Simulation summary

When cubic AlCuNi2 in Fm-3m, No. 225 is calculated with r2SCAN meta-GGA, the closest Ni–Al contact distance is 2.45 Å and the closest Ni–Cu contact distance is 2.45 Å.

We ran r2SCAN meta-GGA on Nb2MnPd in P4/mmm and found that its closest Nb–Mn contact distance is 2.81 Å and its distance between nearest palladium atoms is 2.83 Å.

We ran r2SCAN meta-GGA on monoclinic SnIrBa in P2_1/c, No. 14 and found that its closest Ir–Sn contact distance is 2.56 Å and its closest Ba–Ir contact distance is 3.08 Å.

When monoclinic MnLaN3 in C2/m, No. 12 is calculated with r2SCAN meta-GGA, the distance between nearest nitrogen atoms is 1.25 Å, the closest Mn–N contact distance is 1.87 Å and the closest La–N contact distance is 2.51 Å.

We ran r2SCAN meta-GGA on monoclinic GaPd3Ag3O8 in C2/m, No. 12 and found that its closest Ga–O contact distance is 1.97 Å, its closest Pd–O contact distance is 1.99 Å and its closest Ag–O contact distance is 2.07 Å.

We ran r2SCAN meta-GGA on Ti2VRh9 in P4/mmm and found that its distance between nearest rhodium atoms is 2.65 Å, its closest V–Rh contact distance is 2.65 Å and its closest Ti–Rh contact distance is 2.68 Å.

When tetragonal AuNbHf in P4/nmm, No. 129 is calculated with r2SCAN meta-GGA, the distance between nearest niobium atoms is 2.83 Å and the closest Hf–Au contact distance is 2.84 Å.

When tetragonal GaTlK2O4 in I-4, No. 82 is calculated with r2SCAN meta-GGA, the closest Ga–O contact distance is 1.86 Å, the closest Tl–O contact distance is 2.15 Å and the closest K–O contact distance is 2.62 Å.

We ran r2SCAN meta-GGA on CaCu5In in R-3m and found that its distance between nearest copper atoms is 2.48 Å, its closest Cu–In contact distance is 2.63 Å and its closest Ca–Cu contact distance is 2.88 Å.

We ran r2SCAN meta-GGA on orthorhombic PdRh5 in Cmmm, No. 65 and found that its distance between nearest rhodium atoms is 2.64 Å and its closest Rh–Pd contact distance is 2.70 Å.

When tetragonal ordered Mg1.5Hg0.5Pt in P4/mmm, No. 123 is calculated with r2SCAN meta-GGA, the closest Mg–Pt contact distance is 2.70 Å and the distance between nearest mercury atoms is 3.06 Å.

We ran r2SCAN meta-GGA on orthorhombic CoLa2C4 in Ibam, No. 72 and found that its distance between nearest carbon atoms is 1.34 Å, its closest Co–C contact distance is 1.98 Å and its closest La–C contact distance is 2.59 Å.

When Zr2Pd9Ag in P4/mmm is calculated with r2SCAN meta-GGA, the closest Zr–Pd contact distance is 2.75 Å, the distance between nearest palladium atoms is 2.80 Å and the closest Pd–Ag contact distance is 2.82 Å.

When orthorhombic Al2PdLa in Cmcm, No. 63 is calculated with r2SCAN meta-GGA, the closest Pd–Al contact distance is 2.51 Å and the closest La–Al contact distance is 3.35 Å.

We ran r2SCAN+rVV10 on orthorhombic NpCuTlSe3 in Cmcm, No. 63 and found that its closest Cu–Se contact distance is 2.42 Å, its closest Np–Se contact distance is 2.81 Å and its closest Tl–Se contact distance is 3.31 Å.

When hexagonal PtNbSi in P-62m, No. 189 is calculated with r2SCAN meta-GGA, the closest Pt–Si contact distance is 2.39 Å and the closest Nb–Si contact distance is 2.61 Å.

When Zr4Ni2Ga5 in P2/m is calculated with r2SCAN meta-GGA, the distance between nearest nickel atoms is 2.47 Å, the closest Ni–Ga contact distance is 2.55 Å, the closest Zr–Ni contact distance is 2.63 Å and the distance between nearest gallium atoms is 2.65 Å.

When orthorhombic AlCu3Sr4 in Pmm2, No. 25 is calculated with r2SCAN meta-GGA, the distance between nearest copper atoms is 2.48 Å, the closest Cu–Al contact distance is 2.50 Å, the closest Sr–Cu contact distance is 3.14 Å and the closest Sr–Al contact distance is 3.27 Å.

When orthorhombic MgBiBa2Se5 in Cmc2_1, No. 36 is calculated with r2SCAN+rVV10, the closest Mg–Se contact distance is 2.51 Å, the closest Bi–Se contact distance is 2.78 Å and the closest Ba–Se contact distance is 3.20 Å.

We ran r2SCAN+rVV10 on orthorhombic NpAuKTe3 in Cmcm, No. 63 and found that its closest Au–Te contact distance is 2.73 Å, its closest Np–Te contact distance is 3.06 Å and its closest K–Te contact distance is 3.55 Å.

When monoclinic PdSb3Se6 in P2_1/m, No. 11 is calculated with r2SCAN+rVV10, the closest Pd–Se contact distance is 2.52 Å and the closest Sb–Se contact distance is 2.60 Å.

We ran r2SCAN meta-GGA on CoIr in I41/amd and found that its distance between nearest cobalt atoms is 2.61 Å and its closest Co–Ir contact distance is 2.61 Å.

We ran r2SCAN+rVV10 on triclinic C38H32F2N2Si2 in P-1, No. 2 and found that its closest H–C contact distance is 1.08 Å, its distance between nearest nitrogen atoms is 1.26 Å, its distance between nearest carbon atoms is 1.38 Å and its closest Si–F contact distance is 1.62 Å.

We ran r2SCAN meta-GGA on tetragonal Al14Ca12O33 in I-4, No. 82 and found that its closest Al–O contact distance is 1.72 Å and its closest Ca–O contact distance is 2.13 Å.

We ran r2SCAN meta-GGA on rhombohedral Rh4HfSc2Y in R-3m, No. 166 and found that its closest Hf–Rh contact distance is 2.72 Å, its closest Sc–Rh contact distance is 2.73 Å and its closest Y–Rh contact distance is 2.88 Å.

We ran r2SCAN meta-GGA on orthorhombic Pt6Ni2LaCaB2 in Cmmm, No. 65 and found that its closest Pt–B contact distance is 2.18 Å, its closest Ni–Pt contact distance is 2.60 Å, its closest Ca–Pt contact distance is 3.10 Å and its closest La–Ni contact distance is 3.10 Å.

When Zn3B7O13F boracite is calculated with r2SCAN meta-GGA, the closest B–O contact distance is 1.37 Å, the closest Zn–O contact distance is 2.02 Å and the closest Zn–F contact distance is 2.13 Å.

We ran r2SCAN meta-GGA on monoclinic PbInOsTh2 in P2_1/m, No. 11 and found that its closest Os–In contact distance is 2.82 Å, its closest Th–Os contact distance is 2.82 Å and its closest In–Pb contact distance is 3.17 Å.

We ran r2SCAN+rVV10 on monoclinic MoTa4Se10 in Cm, No. 8 and found that its closest Ta–Se contact distance is 2.52 Å and its closest Mo–Se contact distance is 2.57 Å.

We ran r2SCAN meta-GGA on monoclinic PtCd2K3O6 in C2/m, No. 12 and found that its closest Pt–O contact distance is 2.02 Å, its closest Cd–O contact distance is 2.33 Å and its closest K–O contact distance is 2.61 Å.

We ran r2SCAN+U on trigonal RhCrAsO6 in P-31c, No. 163 and found that its closest As–O contact distance is 1.83 Å, its closest Cr–O contact distance is 1.93 Å and its closest Rh–O contact distance is 2.03 Å.

When tetragonal SnIn2Ca in P4/mmm, No. 123 is calculated with r2SCAN meta-GGA, the closest Ca–Sn contact distance is 3.27 Å and the distance between nearest indium atoms is 3.27 Å.